| formula | symmetry | theory | result | lab value |
|---|---|---|---|---|
| WRu2O7 | Pc | r²SCAN+rVV10 | theoretical density 7.56 g/cm^3; energy relative to competing phases 41 meV/atom; atomization energy per atom 5.81 eV atom⁻¹; DOS at the Fermi level 0.24 per eV per atom | - |
| LuNiO2 | P63/mcm | r²SCAN+U | theoretical density 7.69 g/cm^3; energy relative to competing phases 319 meV/atom | - |
| CoGeMoSe6 | P1 | r²SCAN+rVV10 | theoretical density 5.59 g/cm^3; energy relative to competing phases 71 meV/atom; atomization energy per atom 3.88 eV atom⁻¹; DOS at the Fermi level 0.24 per eV per atom | - |
| Sn2GeAs4 | I-42m | r²SCAN+rVV10 | theoretical density 5.49 g/cm^3; energy relative to competing phases 43 meV/atom; atomization energy per atom 3.36 eV atom⁻¹ | - |
| Th5Co9Si11 | I-4 | r²SCAN | theoretical density 8.43 g/cm^3; energy relative to competing phases 28 meV/atom; atomization energy per atom 5.65 eV atom⁻¹; DOS at the Fermi level 0.41 per eV per atom | - |
| BaZrNbSe5 | P-1 | r²SCAN | theoretical density 5.08 g/cm^3; energy relative to competing phases 35 meV/atom; DOS at the Fermi level 0.11 per eV per atom | - |
| Sc2LaGe3 | P-1 | r²SCAN | theoretical density 5.59 g/cm^3; energy relative to competing phases 76 meV/atom; atomization energy per atom 4.78 eV atom⁻¹; DOS at the Fermi level 0.50 per eV per atom | - |
| BiBa3O6 | P21/c | r²SCAN | theoretical density 6.47 g/cm^3; energy relative to competing phases 70 meV/atom; atomization energy per atom 4.68 eV atom⁻¹; DOS at the Fermi level 0.39 per eV per atom | - |
| Ga5C | C2/m | r²SCAN | theoretical density 5.65 g/cm^3; energy relative to competing phases 33 meV/atom; atomization energy per atom 3.60 eV atom⁻¹; DOS at the Fermi level 0.15 per eV per atom | - |
| Fe3O4 | P2/m | r²SCAN+U | theoretical density 5.01 g/cm^3; energy relative to competing phases 33 meV/atom | Fe3O4 (spinel, Fd-3m): density 5.24 g/cm³ (293 K) |
| SiB4CO6 | F-43m | r²SCAN | theoretical density 3.35 g/cm^3; energy relative to competing phases 48 meV/atom; atomization energy per atom 6.65 eV atom⁻¹ | - |
| Sn3O5Te | P21 | r²SCAN+rVV10 | theoretical density 6.44 g/cm^3; energy relative to competing phases 34 meV/atom; DOS at the Fermi level 0.03 per eV per atom | - |